Relaxed structures from a DFT study of O on Sb's site at the Sb core of the 90° Shockley partial in AlSb (F-43m)

They can include metastable forms and reference structures, such as a clean host or a free molecule. Learned potentials proposed many of the starting structures, and made any amorphous part.

The defect in the dipole's cell (Al288OSb287, charge +1), relaxed in r2SCAN:
576
Lattice="21.3824 -21.4636 0.0156 23.9224 21.4636 -0.0279 0 0 17.4789" pbc="T T T"
Al 27.117 -13.806 0.006
Sb 11.954 -11.221 0.007
Sb 19.557 -11.179 0.005
Sb 27.09 -11.146 0.01
Al 22.086 -10.28 0.007
Al 29.6 -10.269 0.002
Sb 22.132 -7.6 0.014
Sb 29.621 -7.607 0.023
Al 9.381 -6.692 0.008
Al 17.092 -6.706 0.004
Al 24.659 -6.695 0.014
Al 32.129 -6.741 0.047
Sb 9.287 -4.001 0.012
Sb 17.226 -4.023 0.006
Sb 24.796 -4.018 0.02
Al 19.796 -3.13 0.016
Al 27.327 -3.105 0.015
Sb 20.165 -0.465 0.015
Al 22.706 0.461 0.007
Sb 23.03 3.126 0.015
Sb 30.658 3.081 0.008
Sb 15.627 3.269 0.006
Al 33.295 3.779 0.006
Al 25.572 4.034 0.019
Al 18.13 4.093 0.011
Sb 33.337 6.529 -0.005
Sb 18.198 6.748 0.012
Sb 25.691 6.711 0.011
Al 20.706 7.621 0.008
Al 28.231 7.591 0.014
Sb 13.208 10.282 -0.01
Sb 20.726 10.288 0.004
Sb 28.27 10.275 0
Al 30.809 11.149 0.005
Al 15.698 11.194 0.003
Al 23.232 11.187 -0.005
Sb 30.78 13.844 -0.013
Sb 15.647 13.868 0.01
Sb 23.189 13.864 -0.019
Al 25.701 14.755 -0.02
Sb 32.2 -4.083 0.066
Sb 3.794 -0.459 0.062
Al 8.653 0.463 0.078
Al 34.69 -3.196 0.218
Al 15.116 0.677 0.296
Sb 35.143 -0.58 0.574
Al 12.724 0.674 1.448
Sb 37.755 -0.659 1.885
Sb 13.323 -3.907 2.031
Al 13.262 -6.623 2.119
Al 42.717 0.458 2.065
Sb 11.937 3.18 2.072
Al 7.059 4.093 2.142
Al 9.47 7.644 2.134
Sb 21.78 17.426 2.124
Al 24.273 18.33 2.133
Sb 23.892 21.001 2.118
Sb 18.462 -18.333 2.151
Al 20.978 -17.427 2.172
Sb 20.859 -14.753 2.181
Sb 28.359 -14.715 2.175
Al 15.74 -13.907 2.181
Al 23.371 -13.854 2.187
Sb 15.747 -11.2 2.181
Sb 23.338 -11.18 2.19
Sb 30.826 -11.171 2.182
Al 10.697 -10.27 2.195
Al 18.286 -10.289 2.193
Al 25.846 -10.272 2.198
Al 33.344 -10.347 2.196
Sb 33.335 -7.708 2.205
Sb 18.336 -7.597 2.203
Sb 25.878 -7.602 2.202
Sb 10.711 -7.547 2.189
Al 20.881 -6.706 2.201
Al 28.391 -6.715 2.203
Sb 5.495 -4.014 2.192
Sb 21.019 -4.023 2.213
Sb 28.489 -4.043 2.209
Al 38.227 -3.278 2.152
Al 30.999 -3.17 2.231
Al 8.02 -3.068 2.233
Al 15.965 -3.084 2.171
Al 23.569 -3.114 2.203
Sb 31.302 -0.5 2.207
Sb 23.909 -0.446 2.2
Al 5.087 0.464 2.231
Al 19.035 0.465 2.227
Al 26.472 0.466 2.16
Sb 4.604 3.118 2.174
Sb 19.294 3.134 2.202
Sb 26.831 3.129 2.201
Al 37.148 3.862 2.16
Al 21.814 4.032 2.205
Al 29.413 3.994 2.211
Al 14.386 4.166 2.167
Sb 37.125 6.587 2.161
Sb 21.928 6.705 2.196
Sb 29.506 6.68 2.195
Sb 14.445 6.807 2.194
Al 32.079 7.497 2.195
Al 16.958 7.639 2.189
Al 24.447 7.61 2.197
Sb 32.101 10.221 2.179
Sb 16.956 10.299 2.183
Sb 24.485 10.29 2.184
Al 19.463 11.173 2.181
Al 27.01 11.182 2.184
Sb 19.414 13.841 2.162
Sb 26.981 13.867 2.169
Al 21.908 14.751 2.156
Al 29.511 14.76 2.175
Al 35.826 -6.841 2.285
Sb 16.519 -0.449 2.273
Sb 34.518 2.982 2.302
Sb 35.781 -4.203 2.392
Sb 7.694 -0.39 2.404
Al 33.795 0.38 2.633
Sb 12.778 -0.41 3.988
Sb 41.475 -0.461 4.232
Al 38.874 0.439 4.153
Sb 14.512 -7.532 4.339
Al 12.15 -3.025 4.27
Al 1.226 0.46 4.312
Al 30.098 0.454 4.343
Sb 15.558 3.137 4.333
Sb 38.552 3.1 4.322
Al 41.092 4.017 4.311
Al 10.737 4.134 4.286
Sb 10.717 6.785 4.31
Sb 23.171 13.852 4.343
Al 25.683 14.744 4.345
Sb 25.556 17.422 4.321
Al 20.539 18.338 4.311
Sb 22.241 -18.336 4.356
Al 24.739 -17.426 4.369
Sb 17.061 -14.766 4.359
Sb 24.62 -14.758 4.372
Al 19.588 -13.865 4.367
Al 27.117 -13.857 4.374
Sb 11.962 -11.204 4.378
Sb 19.563 -11.184 4.372
Sb 27.072 -11.194 4.379
Al 22.088 -10.287 4.377
Al 29.576 -10.32 4.371
Al 14.487 -10.247 4.358
Sb 29.572 -7.67 4.385
Sb 22.131 -7.608 4.382
Al 32.093 -6.887 4.389
Al 17.076 -6.668 4.385
Al 24.651 -6.7 4.386
Al 9.455 -6.58 4.38
Sb 32.082 -4.256 4.39
Sb 39.476 -4.094 4.355
Sb 17.177 -3.974 4.401
Sb 24.78 -4.025 4.391
Sb 9.479 -3.838 4.385
Al 4.144 -3.144 4.359
Al 19.77 -3.109 4.395
Al 27.304 -3.125 4.393
Sb 3.769 -0.47 4.353
Sb 27.589 -0.454 4.389
Al 15.284 0.457 4.441
Al 22.721 0.459 4.421
Sb 23.044 3.126 4.39
Sb 30.665 3.088 4.42
Sb 8.242 3.253 4.354
Al 18.062 4.037 4.378
Al 25.588 4.031 4.389
Sb 33.327 6.616 4.431
Sb 18.161 6.712 4.379
Sb 25.709 6.713 4.38
Al 35.873 7.543 4.356
Al 20.678 7.593 4.375
Al 28.251 7.602 4.38
Al 13.214 7.656 4.379
Sb 13.205 10.299 4.385
Sb 20.706 10.264 4.362
Sb 28.295 10.293 4.367
Al 15.728 11.116 4.397
Al 23.214 11.175 4.363
Al 30.844 11.173 4.366
Sb 15.712 13.758 4.423
Sb 30.845 13.892 4.352
Al 18.18 14.702 4.363
Sb 20.148 -0.444 4.463
Al 33.294 3.911 4.487
Al 34.509 -3.309 4.577
Al 8.8 0.666 4.661
Sb 34.004 -0.7 5.141
Al 11.182 0.667 5.814
Sb 31.381 -0.666 6.39
Sb 37.918 -0.516 6.418
Al 42.773 0.462 6.416
Sb 18.457 -18.336 6.531
Al 20.976 -17.433 6.546
Al 15.795 -13.853 6.548
Sb 15.772 -11.161 6.541
Al 13.26 -6.619 6.545
Sb 5.466 -4.038 6.537
Sb 13.318 -3.901 6.538
Al 38.228 -3.196 6.527
Al 7.987 -3.092 6.548
Sb 4.595 3.134 6.542
Sb 11.915 3.176 6.455
Al 14.407 4.066 6.527
Sb 37.193 6.687 6.542
Al 9.476 7.636 6.511
Sb 24.477 10.282 6.548
Al 27.004 11.171 6.547
Sb 19.438 13.804 6.532
Sb 26.967 13.855 6.53
Al 21.921 14.748 6.53
Al 29.497 14.74 6.525
Sb 21.806 17.426 6.498
Al 24.295 18.335 6.509
Sb 23.955 21.012 6.479
Sb 20.857 -14.758 6.556
Sb 28.358 -14.711 6.574
Al 23.37 -13.862 6.562
Sb 23.332 -11.187 6.566
Sb 30.829 -11.172 6.556
Al 10.7 -10.268 6.567
Al 18.309 -10.273 6.557
Al 25.84 -10.285 6.564
Al 33.339 -10.317 6.587
Sb 33.333 -7.672 6.599
Sb 18.353 -7.59 6.557
Sb 25.865 -7.617 6.573
Sb 10.712 -7.548 6.564
Al 35.846 -6.859 6.623
Al 28.379 -6.752 6.574
Al 20.894 -6.701 6.568
Sb 28.453 -4.09 6.585
Sb 21.031 -4.022 6.57
Al 30.969 -3.296 6.57
Al 15.934 -3.052 6.61
Al 23.579 -3.114 6.582
Sb 23.952 -0.45 6.605
Al 4.896 0.465 6.57
Al 18.859 0.464 6.641
Al 26.496 0.475 6.614
Sb 19.27 3.124 6.567
Sb 26.83 3.138 6.586
Al 21.8 4.021 6.568
Al 29.401 4.014 6.588
Al 37.283 4.001 6.555
Al 7.065 4.096 6.567
Sb 14.432 6.729 6.551
Sb 21.919 6.699 6.561
Sb 29.501 6.696 6.578
Al 32.064 7.537 6.613
Al 16.94 7.603 6.573
Al 24.442 7.601 6.559
Sb 32.095 10.249 6.57
Sb 16.958 10.264 6.592
Al 19.467 11.142 6.551
Sb 35.821 -4.218 6.67
Sb 7.407 -0.458 6.654
Sb 34.747 3.073 6.686
Sb 16.239 -0.377 6.78
Al 35.494 0.499 6.974
Sb 11.145 -0.439 8.344
Al 39.178 0.455 8.537
Al 11.811 -3.053 8.63
Sb 41.677 -0.469 8.646
Al 10.745 4.123 8.648
Sb 22.247 -18.337 8.732
Al 24.743 -17.425 8.745
Sb 17.071 -14.751 8.738
Sb 24.632 -14.75 8.747
Al 19.597 -13.851 8.746
Al 27.119 -13.806 8.747
Sb 19.566 -11.169 8.748
Al 14.496 -10.28 8.733
Al 29.606 -10.265 8.741
Sb 14.542 -7.579 8.71
Al 9.379 -6.689 8.748
Al 17.098 -6.699 8.748
Sb 39.495 -4.136 8.677
Sb 17.232 -4.017 8.75
Al 4.175 -3.132 8.737
Sb 27.845 -0.454 8.735
Al 30.471 0.435 8.748
Al 1.226 0.457 8.734
Sb 8.298 3.14 8.726
Sb 38.585 3.083 8.733
Sb 15.626 3.269 8.748
Al 41.107 4.032 8.71
Sb 10.71 6.775 8.695
Al 35.873 7.541 8.738
Al 13.216 7.631 8.735
Al 20.704 7.623 8.747
Sb 13.209 10.283 8.749
Sb 20.724 10.289 8.742
Sb 28.267 10.275 8.74
Al 23.231 11.189 8.734
Al 30.804 11.159 8.743
Sb 23.188 13.866 8.719
Sb 30.776 13.852 8.724
Al 18.189 14.672 8.713
Al 25.7 14.757 8.718
Sb 25.581 17.437 8.701
Al 20.558 18.314 8.69
Sb 11.961 -11.204 8.756
Sb 27.094 -11.144 8.751
Al 22.093 -10.274 8.752
Sb 22.136 -7.593 8.759
Sb 29.631 -7.601 8.759
Al 24.663 -6.691 8.763
Al 32.142 -6.726 8.776
Sb 32.214 -4.055 8.792
Sb 9.284 -3.999 8.751
Sb 24.8 -4.011 8.77
Al 19.804 -3.124 8.764
Al 27.335 -3.106 8.772
Sb 3.793 -0.458 8.803
Sb 20.182 -0.46 8.768
Al 8.646 0.463 8.814
Al 22.73 0.46 8.778
Sb 23.032 3.128 8.758
Sb 30.72 3.095 8.752
Al 25.573 4.033 8.764
Al 18.127 4.095 8.753
Sb 33.349 6.562 8.796
Sb 25.689 6.711 8.752
Sb 18.196 6.75 8.758
Al 28.23 7.59 8.759
Al 15.714 11.156 8.78
Sb 15.685 13.818 8.825
Al 34.759 -3.294 8.905
Al 33.353 3.823 8.891
Al 15.112 0.676 9.036
Sb 35.313 -0.699 9.406
Al 12.72 0.674 10.184
Sb 37.95 -0.677 10.6
Sb 13.321 -3.905 10.771
Sb 11.935 3.18 10.812
Sb 18.489 -18.327 10.912
Al 20.999 -17.419 10.922
Sb 20.871 -14.746 10.928
Sb 28.366 -14.703 10.917
Al 15.744 -13.914 10.925
Al 23.382 -13.845 10.931
Sb 15.749 -11.204 10.924
Sb 23.349 -11.171 10.934
Sb 30.836 -11.145 10.926
Al 10.697 -10.261 10.941
Al 18.289 -10.288 10.935
Al 25.858 -10.261 10.941
Al 33.349 -10.303 10.945
Sb 18.341 -7.595 10.946
Sb 25.896 -7.592 10.945
Sb 10.711 -7.54 10.931
Al 20.887 -6.7 10.946
Al 28.41 -6.701 10.944
Al 13.262 -6.62 10.861
Sb 5.492 -4.008 10.932
Al 38.292 -3.312 10.882
Al 15.963 -3.083 10.911
Al 26.584 0.452 10.944
Al 42.777 0.47 10.875
Sb 4.607 3.125 10.915
Sb 19.293 3.134 10.941
Sb 26.843 3.125 10.938
Al 37.16 3.832 10.937
Al 21.811 4.037 10.943
Al 7.062 4.101 10.882
Al 14.385 4.164 10.908
Sb 37.13 6.567 10.909
Sb 21.925 6.71 10.935
Sb 29.508 6.672 10.934
Sb 14.447 6.805 10.938
Al 16.962 7.63 10.944
Al 24.444 7.615 10.935
Al 9.475 7.664 10.878
Sb 24.483 10.294 10.923
Sb 32.093 10.253 10.925
Al 19.471 11.167 10.929
Al 27.007 11.186 10.922
Sb 19.429 13.832 10.919
Sb 26.979 13.871 10.908
Al 21.922 14.744 10.907
Al 29.507 14.767 10.914
Sb 21.8 17.418 10.886
Al 24.289 18.328 10.887
Sb 23.934 21.002 10.892
Sb 33.341 -7.648 10.958
Sb 21.033 -4.017 10.959
Sb 28.512 -4.032 10.956
Al 31.022 -3.157 10.981
Al 8.018 -3.065 10.973
Al 23.588 -3.106 10.959
Sb 31.49 -0.517 11.031
Sb 16.515 -0.449 11.012
Sb 23.985 -0.443 10.956
Al 5.085 0.469 10.974
Al 19.029 0.466 10.966
Al 29.422 3.978 10.953
Al 32.064 7.541 10.951
Sb 16.966 10.288 10.958
Al 35.828 -6.781 11.055
Sb 7.692 -0.388 11.143
Sb 34.569 2.809 11.144
Sb 35.804 -4.113 11.175
Al 34.055 0.072 11.614
Sb 12.772 -0.409 12.725
Al 12.147 -3.024 13.009
Sb 41.458 -0.47 12.997
Al 38.838 0.4 12.963
Al 10.739 4.141 13.025
Sb 10.72 6.793 13.049
Sb 22.26 -18.327 13.107
Al 24.755 -17.41 13.113
Sb 17.06 -14.772 13.105
Sb 24.64 -14.738 13.115
Al 19.588 -13.863 13.111
Al 27.137 -13.822 13.116
Sb 11.962 -11.213 13.117
Sb 19.567 -11.182 13.114
Sb 27.11 -11.15 13.12
Al 14.484 -10.254 13.099
Al 22.093 -10.28 13.119
Al 29.614 -10.243 13.114
Sb 22.146 -7.601 13.124
Sb 29.647 -7.573 13.127
Sb 14.511 -7.537 13.079
Al 17.073 -6.671 13.126
Al 24.67 -6.687 13.13
Al 32.164 -6.702 13.138
Al 9.453 -6.576 13.121
Sb 39.479 -4.1 13.119
Sb 17.175 -3.976 13.14
Sb 24.819 -4.012 13.138
Sb 9.478 -3.835 13.124
Al 4.149 -3.142 13.107
Al 19.769 -3.11 13.133
Sb 3.783 -0.467 13.107
Al 1.245 0.468 13.084
Al 22.724 0.459 13.144
Sb 15.559 3.134 13.071
Sb 23.042 3.127 13.123
Sb 38.578 3.068 13.075
Sb 8.244 3.258 13.093
Al 18.064 4.031 13.12
Al 25.586 4.032 13.122
Al 41.104 4.014 13.064
Sb 33.323 6.62 13.147
Sb 18.168 6.703 13.126
Sb 25.704 6.714 13.114
Al 35.867 7.531 13.095
Al 20.68 7.594 13.118
Al 28.245 7.602 13.113
Al 13.215 7.668 13.117
Sb 13.206 10.315 13.123
Sb 20.712 10.264 13.111
Sb 28.292 10.295 13.102
Al 15.719 11.154 13.148
Al 23.219 11.174 13.108
Al 30.834 11.193 13.108
Sb 23.178 13.85 13.094
Sb 30.841 13.907 13.092
Al 18.183 14.703 13.111
Al 25.689 14.744 13.09
Sb 25.563 17.422 13.075
Al 20.541 18.333 13.066
Sb 32.238 -4.023 13.151
Al 27.353 -3.103 13.156
Al 34.587 -2.749 13.191
O 34.545 -0.857 13.155
Sb 20.15 -0.445 13.194
Sb 27.768 -0.446 13.169
Al 15.278 0.457 13.178
Sb 30.668 3.087 13.161
Al 33.276 3.917 13.213
Sb 15.695 13.808 13.192
Al 30.357 0.413 13.251
Al 8.801 0.67 13.397
Al 11.184 0.67 14.556
Al 34.748 0.006 14.866
Sb 37.556 -0.542 15.082
Al 38.175 -3.156 15.248
Al 42.741 0.455 15.18
Sb 11.916 3.178 15.192
Al 9.481 7.653 15.247
Sb 23.933 21.013 15.23
Sb 18.465 -18.337 15.279
Al 20.981 -17.427 15.29
Sb 20.862 -14.751 15.297
Sb 28.366 -14.701 15.313
Al 15.746 -13.906 15.285
Al 23.376 -13.85 15.3
Sb 15.75 -11.201 15.278
Sb 23.348 -11.172 15.304
Sb 30.835 -11.153 15.293
Al 10.697 -10.27 15.302
Al 18.289 -10.295 15.295
Al 25.858 -10.257 15.301
Al 33.34 -10.288 15.317
Sb 18.344 -7.606 15.295
Sb 25.905 -7.584 15.311
Sb 33.32 -7.637 15.33
Sb 10.711 -7.55 15.301
Al 20.887 -6.709 15.303
Al 28.424 -6.687 15.316
Al 35.775 -6.684 15.319
Al 13.258 -6.622 15.283
Sb 5.471 -4.037 15.283
Sb 21.028 -4.029 15.304
Sb 28.56 -4.017 15.333
Sb 35.692 -3.991 15.34
Sb 13.316 -3.904 15.276
Al 7.991 -3.092 15.291
Al 15.931 -3.054 15.347
Al 23.577 -3.117 15.313
Al 31.08 -3.107 15.345
Sb 23.945 -0.453 15.319
Sb 31.812 -0.522 15.344
Al 4.911 0.472 15.317
Al 26.489 0.469 15.313
Sb 34.634 2.792 15.273
Sb 4.605 3.14 15.285
Sb 19.273 3.118 15.306
Sb 26.818 3.136 15.315
Al 37.172 3.864 15.254
Al 21.802 4.02 15.304
Al 29.384 4.018 15.318
Al 7.072 4.105 15.307
Al 14.409 4.066 15.263
Sb 37.139 6.587 15.27
Sb 14.435 6.729 15.284
Sb 21.922 6.698 15.301
Sb 29.494 6.7 15.307
Al 32.056 7.546 15.325
Al 16.941 7.607 15.309
Al 24.444 7.6 15.298
Sb 16.959 10.27 15.324
Sb 24.481 10.28 15.29
Sb 32.091 10.255 15.298
Al 19.467 11.149 15.295
Al 27.006 11.17 15.287
Sb 19.434 13.812 15.284
Sb 26.972 13.853 15.273
Al 21.919 14.749 15.275
Al 29.499 14.742 15.272
Sb 21.798 17.427 15.254
Al 24.288 18.337 15.257
Sb 7.419 -0.457 15.397
Al 18.851 0.461 15.37
Sb 16.233 -0.379 15.515
Sb 11.152 -0.439 17.085
Al 38.921 0.394 17.226
Sb 41.503 -0.466 17.339
Sb 14.537 -7.589 17.445
Sb 39.433 -4.104 17.415
Al 11.813 -3.055 17.37
Al 30.346 0.419 17.402
Sb 38.53 3.056 17.439
Al 41.061 4.012 17.432
Al 10.748 4.124 17.385
Sb 10.712 6.776 17.428
Al 18.16 14.703 17.445
Sb 25.582 17.435 17.441
Al 20.505 18.331 17.417
Sb 22.249 -18.337 17.472
Al 24.745 -17.424 17.486
Sb 17.048 -14.769 17.472
Sb 24.631 -14.75 17.485
Al 19.578 -13.862 17.479
Al 14.488 -10.292 17.466
Al 4.177 -3.132 17.479
Sb 27.748 -0.449 17.464
Al 1.226 0.456 17.469
Sb 8.302 3.14 17.465
Al 35.855 7.519 17.454
Al 13.219 7.63 17.464
